First-principles data

Pb at the Nb position (12-fold site) in tetragonal niobium boride Nb3B2 [No. 127] (8.33% Pb doping) was studied in HSE06 hybrid DFT, where its electronic density of states near the Fermi level (within about 0.4 eV) equals 0.292 states/eV per atom.
Ge at the S position (site 3 of 3) in monoclinic tantalum palladium sulfide Ta2PdS6 [No. 12] (1 of 18 replaced) was studied in HSEsol, where its electronic density of states near the Fermi level (within about 0.4 eV) equals 0.186 states/eV per atom.
A neutral Ag vacancy (next to 4 Ag and 8 Au) in Au7Ag5 [C2/m] (36-atom cell) was studied in r2SCAN meta-GGA, where its electronic density of states near the Fermi level (within about 0.4 eV) equals 0.252 states/eV per atom.
Within rev-vdW-DF2, a neutral La interstitial in monoclinic La6GeBi2Te3 [No. 12] (36 atoms per supercell) is found to have an electronic density of states near the Fermi level (within about 0.4 eV) of 0.443 states/eV per atom.
Within vdW-DF, a neutral Hf vacancy defect in cubic Hf-Mo-Cr compound HfMoCr4 [No. 216] (24 atoms per supercell) is found to have an electronic density of states near the Fermi level (within about 0.4 eV) of 0.863 states/eV per atom.
orthorhombic magnesium ruthenium arsenide MgRuAs [No. 62] was studied in r2SCAN-L, where its electronic density of states near the Fermi level (within about 0.4 eV) equals 0.445 states/eV per atom.
Cu at the Os position in orthorhombic plutonium osmium boride PuOsB4 [No. 65] (1 of 4 replaced) was studied in DFT-LDA (remark: not the ground state), where its electronic density of states near the Fermi level (within about 0.4 eV) equals 0.905 states/eV per atom, its electron spin polarization in an energy window around EF equals 77.04 %, its cell spin magnetic moment equals 17.68 μ_B and its highest spin magnetic moment among all atomic sites equals 4.130 μ_B.
Within DFT-LDA, Ag at the Rh position in hexagonal Ba-Rh-In compound BaRh2In9 [No. 191] (1 of 4 replaced) is found to have an electronic density of states near the Fermi level (within about 0.4 eV) of 0.394 states/eV per atom.
Within DFT (PBEsol), Ag10Au2AlSn3 [Pmm2] (far pair) (remark: doubtful) is found to have an electronic density of states near the Fermi level (within about 0.4 eV) of 0.274 states/eV per atom.
Within r2SCAN meta-GGA, a neutral O interstitial in cubic lanthanum copper oxide LaCu7O12 [No. 204] (40 atoms per supercell) is found to have an electronic density of states near the Fermi level (within about 0.4 eV) of 0.373 states/eV per atom.
Ga at the Pt position (site 2 of 3) in tetragonal strontium platinum nickel germanide Sr2Pt4NiGe3 [No. 115] (12.5% Ga doping) was studied in DFT (PBEsol), where its electronic density of states near the Fermi level (within about 0.4 eV) equals 0.699 states/eV per atom.
Sb at the W position (site 2 of 4) in rhombohedral WSiC2 [No. 160] (6.25% Sb doping) was studied in DFT (PBEsol), where its electronic density of states near the Fermi level (within about 0.4 eV) equals 0.336 states/eV per atom.
Li at the Ga position (9-fold site) in hexagonal Nb-Ga compound Nb5Ga4 [No. 193] (1 of 16 replaced) was studied in r2SCAN meta-GGA, where its electronic density of states near the Fermi level (within about 0.4 eV) equals 0.490 states/eV per atom.
Within HSE06 hybrid DFT, Ru at the Al position in B20 AlPt (1 of 16 replaced) is found to have an electronic density of states near the Fermi level (within about 0.4 eV) of 0.266 states/eV per atom.
tetragonal Ga-Al compound Ga2Al [No. 123] was studied in r2SCAN meta-GGA, where its electronic density of states near the Fermi level (within about 0.4 eV) equals 0.365 states/eV per atom.
Within r2SCAN+rVV10, a neutral Mn-on-Ta antisite defect in tetragonal Al2Ir2Mn2VTa [No. 115] (32 atoms per supercell) (remark: doubtful: the run may have ended in a false, metastable or unconverged electronic or spin state) is found to have an electronic density of states near the Fermi level (within about 0.4 eV) of 0.457 states/eV per atom, an electron spin polarization in an energy window around EF of -35.39 %, a cell spin magnetic moment of 7.947 μ_B and a highest spin magnetic moment among all atomic sites of 3.730 μ_B.
Within HSE06 hybrid DFT, Sr at the Ca position in cubic Ca-Ag-Zn compound CaAgZn4 [No. 216] (1 of 4 replaced) is found to have an electronic density of states near the Fermi level (within about 0.4 eV) of 0.348 states/eV per atom.
Within DFT (PBEsol), a neutral Ag-on-Al antisite defect (next to 4 Ag, 4 Al and 4 Mn) in tetragonal Mn-Ag-Al compound Mn2AgAl3 [No. 123] (24 atoms per supercell) is found to have an electronic density of states near the Fermi level (within about 0.4 eV) of 0.502 states/eV per atom, an electron spin polarization in an energy window around EF of -32.95 %, a cell spin magnetic moment of 16.76 μ_B and a highest spin magnetic moment among all atomic sites of 2.240 μ_B.
Ag at the Mg position (next to 6 Mg and 8 Sc) in orthorhombic Mg-Sc-Al compound Mg5Sc6Al [No. 65] (1 of 15 replaced) was studied in HSE06 hybrid DFT, where its electronic density of states near the Fermi level (within about 0.4 eV) equals 0.677 states/eV per atom.
Within r2SCAN meta-GGA, a neutral Sc vacancy in Sc6Ga2O [Fm-3m] (36-atom cell) is found to have an electronic density of states near the Fermi level (within about 0.4 eV) of 0.934 states/eV per atom.
Ba3Ga2Si2 [C2/m] was studied in r2SCAN+SOC, where its electronic density of states near the Fermi level (within about 0.4 eV) equals 0.402 states/eV per atom.
Within vdW-DF-cx, monoclinic Sc-Ni-In compound ScNi9In2 [No. 12] is found to have an electronic density of states near the Fermi level (within about 0.4 eV) of 1.209 states/eV per atom, an electron spin polarization in an energy window around EF of -9.58 % and a highest spin magnetic moment among all atomic sites of 0.151 μ_B.
Se at the B position (9-fold site) in monoclinic niobium boride Nb3B4 [No. 12] (1 of 20 replaced) was studied in HSE06 hybrid DFT, where its electronic density of states near the Fermi level (within about 0.4 eV) equals 0.280 states/eV per atom.
Within r2SCAN+SOC, a neutral Zn-on-Y antisite defect in trigonal Y-Rh-Zn compound YRhZn [No. 157] (27 atoms per supercell) is found to have an electronic density of states near the Fermi level (within about 0.4 eV) of 0.465 states/eV per atom.